Q: What does r²SCAN give for Th3Si2Se (Immm)?
A: The volume is 27.4 Å³ per atom.

Task: estimate the r²SCAN result for Sr8Be2GeSi5B4O28 (P1).
Answer: electronic permittivity 2.88, lowest optical vibration at Γ 77 cm⁻¹ and highest vibration at Γ, with the longitudinal shift 1456 cm⁻¹

Task: estimate the r²SCAN result for LiN3 (C2/m).
Answer: volume 10.7 Å³ per atom

Task: estimate the Boltzmann equation in r2SCAN+U result for Na3Cu2AuO6 (C2/m) (temperature: 300).
Answer: mean lattice thermal conductivity at 300 K by the Boltzmann equation in r2SCAN+U 11.59 W/(m K), lattice thermal conductivity in r2SCAN+U at 300 K in the worst direction 2.88 W/(m K), ratio of the lattice thermal conductivity in r2SCAN+U at 300 K in the best direction to that in the worst 9.2, mean width of the phonons, as a share of their frequency, in r2SCAN+U at 300 K 2.6 % and share of the lattice thermal conductivity that is tunnelling between modes at 300 K by the Boltzmann equation in r2SCAN+U 3.47 %

Task: estimate the r2SCAN+rVV10 result for the (001) surface of Sn3TeS5 (I212121).
Answer: ionization energy 5.54 eV

Q: What does r2SCAN+rVV10 give for PrSb3S6 (P21/m)?
A: The density is 4.59 g/cm³ and the energy above competing phases is 2 meV/atom.

Q: What does strained cells' stresses (r2SCAN) give for CuPt-ordered GaAs0.5P0.5?
A: The longitudinal modulus, as AMSET was given it is 150 GPa.

Task: estimate the r2SCAN+rVV10 result for RbTiO(NO3)3 (P2_1/c).
Answer: calculated band gap 2.98 eV

Task: estimate the r²SCAN result for TbBO3 (C2/c).
Answer: mean linear thermal expansion at 300 K in the full quasi-harmonic approximation by r2SCAN 6.8 10⁻⁶/K, share of the positive part of the expansion at 300 K that modes with a negative Grüneisen parameter cancel, by r2SCAN 0.00 %, lowest thermal expansion in any direction at 300 K by r2SCAN 3.3 10⁻⁶/K, highest thermal expansion in any direction at 300 K by r2SCAN 8.3 10⁻⁶/K and thermal expansion along the least expanding axis at 300 K by r2SCAN 3.3 10⁻⁶/K

Q: What does r²SCAN give for CuGeAsTe (P2_1/c)?
A: The volume is 25.3 Å³ per atom.

Task: estimate the r²SCAN result for the (10-10) surface of TaC (P6_3/mmc).
Answer: work function 3.86 eV
Measurements on TaC (Fm-3m) find a work function of 3.8 eV.

Q: What does r2SCAN+rVV10 give for Sc2AsTe (P6_3/mmc)?
A: The volume is 22.6 Å³ per atom.